Computed values

Ti<sub>4</sub>NbN<sub>5</sub> (R-3m) by PET-OMAD-S (machine-learned potential) -> minimum optical phonon frequency ω<sub>min</sub> at the Γ point (imaginary modes negative) 121.9 cm⁻¹
ScGaO<sub>3</sub> (C2/m) by MACE-MPA-0 (machine-learned potential) -> minimum optical phonon frequency ω<sub>min</sub> at the Γ point (imaginary modes negative) 95.43 cm⁻¹
WMoTe<sub>4</sub> (P-6m2) by GGA-PBEsol -> calculated lowest direct band-gap energy E<sub>dir</sub> 0.885 eV
PbS, atomically thin sheet by revPBE -> ionization potential 4.21 eV
MgSnAs2 (R3m), +3% uniaxial strain along [0001] by GGA-PBEsol -> E(ε) − E(0) 4.706 meV atom⁻¹, uniaxial stress σ (positive in tension) 1.730 GPa
Pt<sub>4</sub>P<sub>7</sub>Sb (R3) by DFT-LDA -> hole conductivity effective mass (directional harmonic mean) 0.214 m_e
ScCu<sub>2</sub>InO<sub>4</sub> (P-3m1), -2% uniaxial strain parallel to [1-100] by GLLB-SC (remark: doubtful) -> hole conductivity effective mass (directional harmonic mean) 2.008 m_e
SnGeSi<sub>2</sub>Te<sub>8</sub> (P3) by r2SCAN meta-GGA -> mass density 3.532 g/cm³, average nearest-neighbor distance 2.550 Å, lattice parameter along the a axis 7.059 Å, c lattice constant 13.82 Å, mean distance between the Te site and its first-shell neighbors 2.565 Å
YTaCl8 (P2) by PBE+D3(BJ) -> average distance from the Y site to its 6 nearest neighbors 2.675 Å
Hf2GeSiO8 (I-4), at 12 GPa by MACE-MPA-0 (machine-learned potential) -> average volume per atom 9.8 Å³/atom
L12 AuCu<sub>3</sub> by PW91 (remark: without LO-TO splitting) -> maximum zone-center phonon frequency (no LO-TO splitting) 241 cm⁻¹
PbFe<sub>2</sub>SnO<sub>6</sub> (R3), strained +6.75% in shear between [1-100] and [11-20] by GGA-PBE -> highest spin moment of any atom 3.742 μB, E(ε) − E(0) 10.24 meV atom⁻¹, shearing stress 3.914 GPa
TaNbMoSi6 (P2), uniaxial ε_[001] = +2%, ε_⊥ = 0 by GGA-PBEsol -> mean density of states in a window of roughly ±0.2 eV centred on E<sub>F</sub> 0.304 states/eV per atom, E(ε) − E(0) 6.062 meV atom⁻¹, uniaxial stress σ (positive in tension) 6.992 GPa
Hf<sub>3</sub>ZrSe<sub>8</sub> (Pmm2) by GGA-PBE -> average volume per atom 24.0 Å³/atom
La2ZnTi3O10 (I-4m2) by GGA-PBE -> lattice parameter along the a axis 3.841 Å, c lattice constant 27.41 Å, mass density 5.313 g/cm³, average nearest-neighbor distance 1.990 Å
Ti<sub>2</sub>TaN<sub>3</sub> (Immm) by AM05 -> mean density of states in a window of roughly ±0.2 eV centred on E<sub>F</sub> 0.403 states/eV per atom